Calculated properties

When Mn4Pd4BiSb3 [P-43m, no. 215] is calculated with AM05 (remark: doubtful), the density of states N(E) averaged over approximately EF ± 0.4 eV is 0.290 states/eV per atom. We ran r2SCAN-L on Mo2WH3 [Cmcm, no. 63] and found that its density of states N(E) averaged over approximately EF ± 0.4 eV is 0.455 states/eV per atom and its mixing energy relative to WH and MoH in the P63/mmc structure is -1.244 meV per atom. When FePd2Pt [Fmmm] is calculated with vdW-DF-cx, the density of states N(E) averaged over approximately EF ± 0.4 eV is 1.027 states/eV per atom, the spin polarization near the Fermi level is -29.71 % and the maximum local spin moment is 3.195 μ_B. We ran HSEsol on A15 Nb3Bi and found that its density of states N(E) averaged over approximately EF ± 0.4 eV is 0.372 states/eV per atom. We ran OFR2 on CuNiO2 [C2/m, no. 12] and found that its density of states N(E) averaged over approximately EF ± 0.4 eV is 0.234 states/eV per atom, its spin polarization near the Fermi level is 86.66 % and its maximum local spin moment is 1.291 μ_B. We ran HSE06 hybrid DFT on IrPt3Sn8 [Pm-3m, no. 221] (remark: doubtful) and found that its density of states N(E) averaged over approximately EF ± 0.4 eV is 0.291 states/eV per atom and its mixing energy relative to PtSn2 and IrSn2 in the Fm-3m structure is -24.66 meV per atom. When K3HfZr2Te6 [Cm] is calculated with HSE06 hybrid DFT, the density of states N(E) averaged over approximately EF ± 0.4 eV is 0.432 states/eV per atom and the mixing energy relative to KZrTe2 and KHfTe2 in the R3m structure is -2.054 meV per atom. We ran r2SCAN meta-GGA on BaAu [P6_3/mmc, no. 194] and found that its density of states N(E) averaged over approximately EF ± 0.4 eV is 0.703 states/eV per atom and its highest Γ-point phonon frequency of the simulation cell is 106.5 1/cm. When Zn3IrSn8 [Pm-3m, no. 221] is calculated with optB88-vdW, the density of states N(E) averaged over approximately EF ± 0.4 eV is 0.535 states/eV per atom. When AlB2-type TaB2 [P6/mmm] is calculated with HSE12s, the density of states N(E) averaged over approximately EF ± 0.4 eV is 0.293 states/eV per atom. When Ta2CO [P4/mmm, no. 123] is calculated with DFT (PBEsol), the density of states N(E) averaged over approximately EF ± 0.4 eV is 0.469 states/eV per atom and the highest Γ-point phonon frequency of the simulation cell is 581.7 1/cm. We ran SG4 on LuScIn4S8 [C2/m, no. 12] ((010)-plane biaxial strain: -3%) and found that its density of states N(E) averaged over approximately EF ± 0.4 eV is 0.381 states/eV per atom.